Simulation summary

At the rev-vdW-DF2 level, the reaction Rh(acac)(cod)* → Rh(CH3C(O)CHC(CH2)O)(cod)* + H* on Rh(111) precovered with 23.5 B per nm² (1.57 nm² cell, acac: acetylacetonate, cod: 1,5-cyclooctadiene) (remark: this method missed its lab check on clean surfaces' barriers; the surface itself rearranges; an adsorbed state may be short-lived; the layer has a lower arrangement that the search missed; the search may have missed a lower arrangement of the layer) shows an activation energy from the adsorbed reactant of 1.19 eV.
At the optB88-vdW//rev-vdW-DF2 level, the reaction CHCHCHC* → CCHCHC* + H* on Al-terminated Ni2Al3(10-11) (remark: the same calculation in rev-vdW-DF2 missed its lab check) shows an activation energy from the adsorbed reactant of 1.68 eV.
At the optB88-vdW//rev-vdW-DF2 level, the reaction SiH3CH3* → SiH2CH3* + H* on Si-terminated CoSi2(111) precovered with 9.9 Cl per nm² (1.12 nm² cell) (remark: the same calculation in rev-vdW-DF2 missed its lab check on clean surfaces' barriers; the surface itself rearranges; the layer has a lower arrangement that the search missed; the layer rearranges into a higher form than its reference, and a lower one may exist; may include a further rebuilding of the surface) shows an activation energy from the adsorbed reactant of 2.51 eV.
According to optB88-vdW//rev-vdW-DF2, HCOOH* dissociation to COOH* + H* on PF3/Ir(111) with 2.9 PF3 species/nm² (A = 1.03 nm²) (remark: the same calculation in rev-vdW-DF2 missed its lab check on clean surfaces' barriers) has an activation energy from the adsorbed reactant of 0.66 eV, an activation barrier for the back reaction starting from separately adsorbed products of 1.34 eV and a transition-state energy relative to that on the clean surface, both referenced to the gas phase of -0.10 eV.
At the r²SCAN+rVV10//rev-vdW-DF2 level, the reaction Ru(cymene)(tmm)* → Ru(cyclo[C(C(CH3)2)CHCHC(CH3)CHCH])(tmm)* + H* on Ru(0001) precovered with 5.0 O per nm² (1.59 nm² cell, cymene: p-cymene, tmm: trimethylenemethane) (remark: the same calculation in rev-vdW-DF2 missed its lab check on clean surfaces' barriers) shows an activation energy from the adsorbed reactant of 0.52 eV and a transition-state energy relative to that on the clean surface, both referenced to the gas phase of 0.73 eV.
According to optB88-vdW//rev-vdW-DF2, the reaction Ru(chd)(CO)* → Ru(CO)* + chd* on Al/Ru-terminated RuAl(110) (chd: 1,3-cyclohexadiene) (remark: the same calculation in rev-vdW-DF2 missed its lab check; the saddle has no imaginary mode on a rigid slab; close to its periodic image, so may depend on the cell's size; DFT didn't follow the whole path) has an activation energy from the adsorbed reactant of 1.11 eV.
At the rev-vdW-DF2 level, the surface reaction CH3OH* → CH3* + OH* on Mo(110) precovered with 1.7 PhEt/nm² (1.75 nm² cell, PhEt: ethylbenzene) (remark: this method missed its lab check on clean surfaces' barriers; the search may have missed a lower arrangement of the layer) shows an activation energy from the adsorbed reactant of 1.04 eV, an activation barrier for the back reaction starting from separately adsorbed products of 2.97 eV and an energy of the activated complex relative to the reactant in the gas phase of 0.41 eV.
According to optB88-vdW//rev-vdW-DF2, the cleavage of CH3CCH* into CH3CC* and H* on Al/Cu-terminated η2-CuAl(001) (setting with b shortest and a longest) (remark: the same calculation in rev-vdW-DF2 missed its lab check) has an activation energy from the adsorbed reactant of 1.65 eV and an energy of the activated complex relative to the reactant in the gas phase of -0.42 eV.
According to r²SCAN+rVV10//rev-vdW-DF2, the reaction Hf(NH3)Cp2* → Hf(NH3)(Cp)* + (Cp)* on Hf/N-terminated HfN(100) (remark: the same calculation in rev-vdW-DF2 missed its lab check; the barrier may be far too high, as the path may not begin at the reactant's lowest pose) has an activation energy from the adsorbed reactant of 0.84 eV.
At the r²SCAN+rVV10//rev-vdW-DF2 level, the reaction AlH(dmap)* → AlH* + dmap* on Al-terminated NiAl(100) (dmap: 1-dimethylamino-2-propoxide) (remark: the same calculation in rev-vdW-DF2 missed its lab check) shows an activation energy from the adsorbed reactant of 1.56 eV.
At the r²SCAN+rVV10//rev-vdW-DF2 level, the surface reaction CoCl2(ads) → CoCl(ads) + Cl(ads) on Co/Si-terminated CoSi(100) initially covered with 15.4 H adatoms per nm² (A = 1.17 nm²) (remark: the same calculation in rev-vdW-DF2 missed its lab check on clean surfaces' barriers; the barrier may be too high, as the path starts above the reactants' lowest state; the energy of spin polarization is rev-vdW-DF2's; the slab's lower magnetic state isn't used; may be off by tenths of an eV, from the treatment of spin) shows an activation energy from the adsorbed reactant of 1.14 eV.
At the rev-vdW-DF2 level, the reaction SiH3N(CH3)2* → N(CH3)2* + SiH3* on Ni/Si-terminated NiSi(111) precovered with 8.6 CO per nm² (A = 1.16 nm²) (remark: this method missed its lab check on clean surfaces' barriers; the surface itself rearranges; the layer rearranges into a higher form than its reference, and a lower one may exist; only an estimate, as no saddle converged) shows an activation energy from the adsorbed reactant of 2.48 eV and an energy of the activated complex relative to the reactant in the gas phase of 2.01 eV.
According to RPBE//rev-vdW-DF2, the reaction Cu(hfac)(cod)* → Cu(CF3C(O)CC(CF3)O)(cod)* + H* on Al-terminated θ-CuAl2(001) precovered with 3.8 CH3 per nm² (1.83 nm² cell, cod: 1,5-cyclooctadiene, hfac: hexafluoroacetylacetonate) (remark: the surface itself rearranges; a bond is so stretched that an adsorbate may be little more than its pieces; an adsorbed state may be short-lived; it may split as it lands; the search may have missed a lower arrangement of the layer) has an activation energy from the adsorbed reactant of 2.31 eV.
At the RPBE//rev-vdW-DF2 level, the elementary step BN(C(CH3)(NCH3))(CH3)* → B* + Me-amd* over Co(0001) (Me-amd: N,N'-dimethylacetamidinate) shows an activation energy from the adsorbed reactant of 1.97 eV.
At the RPBE//rev-vdW-DF2 level, the reaction Sc(Me-amd)Cp2* → Sc(CH3NC(CH3)NCH2)Cp2* + H* on Al/Sc-terminated Al3Sc(111) precovered with 6.9 CH3 per nm² (2.03 nm² cell, Me-amd: N,N'-dimethylacetamidinate) (remark: the reactant is unbound in this method, so this means little) shows an activation energy from the adsorbed reactant of 2.19 eV.
At the optB88-vdW//rev-vdW-DF2 level, the reaction CH2NH* → CH2* + NH* on Si/Ti-terminated Ti5Si3(0001) (remark: the same calculation in rev-vdW-DF2 missed its lab check; the program warned about an electronic state) shows an activation energy from the adsorbed reactant of 0.75 eV and an energy of the activated complex relative to the reactant in the gas phase of -1.99 eV.
At the r²SCAN+rVV10//rev-vdW-DF2 level, SiHCl3(ads) → SiCl3(ads) + H(ads) on WSi2(112) (tetragonal, Si termination, O precoverage 12.9 nm⁻²) (A = 1.24 nm²) (remark: the same calculation in rev-vdW-DF2 missed its lab check on clean surfaces' barriers; the surface itself rearranges; may include a further rebuilding of the surface) shows an activation energy from the adsorbed reactant of 1.25 eV, an activation barrier for the back reaction starting from separately adsorbed products of 1.72 eV, an energy of the activated complex relative to the reactant in the gas phase of 0.69 eV and a transition-state energy relative to that on the clean surface, both referenced to the gas phase of 0.58 eV.
According to RPBE//rev-vdW-DF2, the reaction SiF4* → SiF3* + F* on Pt(111) (remark: the reactant is unbound in this method, so this means little) has an activation energy from the adsorbed reactant of 1.54 eV.
At the RPBE//rev-vdW-DF2 level, the reaction Ti(CH3CH(CH3)O)3* → Ti(CH3CH(CH3)O)2* + CH3CH(CH3)O* on Si/Ti-terminated C54-TiSi2(131) (axes a < b < c) (remark: the barrier may be too low, as DFT didn't follow the whole path) shows an activation energy from the adsorbed reactant of 1.44 eV.
At the rev-vdW-DF2 level, SiH3N(CH3)2* → N(CH3)2* + SiH3* on Ta-precovered, Si-terminated TaSi2(10-12) (17.7 Ta/nm²) (A = 1.53 nm²) (remark: this method missed its lab check on clean surfaces' barriers; an adsorbed state may be short-lived; it may split as it lands; the layer has a lower arrangement that the search missed; further bonds break past the saddle) shows an activation energy from the adsorbed reactant of 0.19 eV.
At the rev-vdW-DF2 level, Zr(CH3CH(CH2)CH3)I3* → ZrI3* + CH3CH(CH2)CH3* on the Al-terminated D0_23-ZrAl3(110) surface (remark: this method missed its lab check; close to its periodic image, so may depend on the cell's size) shows an activation energy from the adsorbed reactant of 0.63 eV.
At the rev-vdW-DF2 level, the reaction CCHCC* → CCHC* + C* on Si-terminated HfSi(210) (axes b < c < a) (remark: this method missed its lab check) shows an activation energy from the adsorbed reactant of 1.27 eV.
At the r²SCAN+rVV10//rev-vdW-DF2 level, the reaction Sc(CH3C(O)CHC(CH2)O)(acac)* → Sc(acac)* + CH3C(O)CHC(CH2)O* on Sc/Si-terminated ScSi(010) (axes c < a < b) (acac: acetylacetonate) (remark: the same calculation in rev-vdW-DF2 missed its lab check; only an estimate, as no saddle converged) shows an activation energy from the adsorbed reactant of 2.45 eV.